Calculated properties

ZnCuF₄ in No. 15, (110) slab, F-terminated, with half a layer of Cu and F beneath, from the bulk band edges by HSE06 => CBM depth below vacuum 3.97 eV
Al₂ZnSe₄ in No. 227, (100) slab, terminated by half a layer of Zn, with 2 Se beneath, from the bulk band edges by r2SCAN => CBM depth below vacuum 4.03 eV
Ca₂Si₅N₈ in No. 9, (110) slab, terminated by N (out of SiN₂), with Si beneath, from the bulk band edges by HSE06 => CBM depth below vacuum 1.30 eV
ZnHg₂S₃ in No. 36, (110) slab, HgZnS-terminated, with S beneath, from the bulk band edges by r2SCAN => CBM depth below vacuum 5.21 eV
LaH₆P₃O₆ in No. 2, (001) slab, H₂P-terminated, with O beneath, from the bulk band edges by HSE06 => CBM depth below vacuum 0.58 eV
TiV2O4 in Fd-3m, (311) surface, ending in V over 4 O, from the bulk band edges by HSE06 => CBM depth below vacuum 1.89 eV
GaAgSeS in No. 9, (110) slab, Se-terminated, with Ga beneath, from the bulk band edges by r2SCAN => CBM depth below vacuum 4.59 eV
AlYCO in No. 186, (112̄0) slab, AlYCO-terminated, with AlYCO beneath, from the bulk band edges by r2SCAN => CBM depth below vacuum 1.95 eV
TaLiO₃ in No. 62, (011) slab, terminated by half a layer of O, with half a layer of Li, half a layer of O and TaO beneath, from the bulk band edges by HSE06 => CBM depth below vacuum 4.49 eV
Mn₂Na₃SbO₆ in No. 12, (010) slab, NaMn-terminated, with 2 O beneath, from the bulk band edges by r2SCAN+U => CBM depth below vacuum 2.09 eV
SnAl₂S₄ in No. 66, (011) slab, terminated by 2 S, with Al beneath, from the bulk band edges by HSE06 => CBM depth below vacuum 3.97 eV
BiNiO3 in P21/m, (121) surface, ending in 3 O over O, from the bulk band edges by HSE06 => CBM depth below vacuum 5.23 eV
Al₅AgSe₈ in No. 111, (100) slab, terminated by half a layer of AgAl₂, with 2 Se beneath, from the bulk band edges by r2SCAN+rVV10 => CBM depth below vacuum 4.21 eV
La₂LiHO₃ in No. 71, (011) slab, terminated by half a layer of LiH, with O beneath, from the bulk band edges by r2SCAN => CBM depth below vacuum 2.49 eV
cubic spinel Ge₃N₄, (110) slab, terminated by half a layer of N, with half a layer of Ge, half a layer of N and Ge₂N₂ beneath, from the bulk band edges by r2SCAN => CBM depth below vacuum 4.71 eV
HfNCl in R-3m, (0001) surface, ending in Cl over Hf, from the bulk band edges by r2SCAN+rVV10 => CBM depth below vacuum 4.30 eV